DFT results

oxygen vacancy in 3:1:2 amorphous In-Ga-Zn oxide (In:Ga:Zn cation ratio), 168-atom sample no. 1 by HSE06 + transition-state theory with r2SCAN prefactors (remark: a learned potential made the glass; not checked against measurements; corrected for the glass's own relaxation) → activation energy E_a for diffusion of the defect with charge +2 between 100 and 400 °C 1.34 eV, base-10 logarithm of the diffusivity prefactor D_0 in cm²/s in the +2 charge state, 100–400 °C -1.2
α-cristobalite SiO2(101) at a single-silanol coverage of 4.9 groups/nm², etch step (*O)3SnF + HF(g) + H2O(g) → (*O)2SnF2···*OH + H2O(g) (HF adding across the Sn-O back bond, with H2O as the proton's relay; Sn in place of the reacting Si atom), 1.63 nm² cell by RPBE//r2SCAN+rVV10 (remark: not checked against measurements) → E(slab with both reactants co-adsorbed) − E(slab) − ΣE(isolated molecules) -0.55 eV, ΣE(isolated products) − ΣE(isolated reactants) -0.39 eV, E(separated products) − E(separated reactants) at the best site found -0.46 eV, reaction energy ΔE_r (free reactants to adsorbed products, desorption excluded) -0.77 eV, E_des of the gaseous product 0.39 eV
HfZrO4 [Cmmm], As on O's site, on the 4g site with 1 Hf + 2 Zr neighbours at a mean 2.10 Å by r2SCAN → Bader charge on As for defect charge state q = +5 1.76 e, Bader charge on As for defect charge state q = +3 0.72 e, Bader charge on As for defect charge state q = -1 -1.32 e
a-HfO2 (6.7 OH/nm²), reaction CH3O3S* + H2O → MeSO3H + OH* at a full inhibitor layer of methanesulfonic acid (bound by MeSO3H + OH* → CH3SO3* + H2O; 4.2 per nm²), 1.19 nm² cell by r2SCAN+rVV10 (remark: one patch of a glass that a learned potential made) → lower bound on ν_imag of the transition state 503 1/cm, zero-point energy correction to the transition-state energy relative to the separated reactants 0.07 eV
TiN [Fm-3m], free-standing 0.48 nm diameter [111] nanowire, 14 atoms per repeat, as Ti7N7 by PBEsol on rescaled r2SCAN geometries (remark: another spin state competes) → density of states at the Fermi level 0.585 states/(eV atom)
gas-phase dissociation CuCp(thf) → Cu(thf) + Cp, thf: tetrahydrofuran by r2SCAN-D4//ωB97X-D3(BJ) (remark: not checked against measurements) → bond dissociation energy at 0 K 3.08 eV
homogeneous gas-phase protolytic reaction between AlH(CH3)2 and HI producing Al(CH3)2I and H2 by ωB97X-D3(BJ) → bond length r(Al–H) (reactant 1, reacting bond) 1.59 Å, MBO of the reacting Al–H bond in reactant 1 0.94, q_Hirshfeld(Al) in the first reactant 0.55 e, length of the reacting H–I bond in the second reactant 1.61 Å, Mayer bond order of the reacting H-I bond in the second reactant 0.99
glassy InGaZnO4, O atom (bonded to 1 In, 1 Ga and 2 Zn; 2.71 Å from the defect) at an O vacancy holding one H (charge +1; as H on metal; the missing O was bonded to 2 In and 2 Zn; nearest metals In at 2.0 Å, Zn at 2.2 Å, Zn at 2.2 Å, In at 2.6 Å and Zn at 3.2 Å) by r2SCAN (remark: not checked against measurements; a learned potential made the glass; without the cell's charged background, about 0.2 eV higher per unit of positive charge; with the core hole its sign may differ) → initial-state contribution to the O 1s binding energy shift from the average over O atoms in the defect-free film 0.56 eV, O 1s binding energy shift in the initial-state approximation, relative to the same atom without the defect 0.36 eV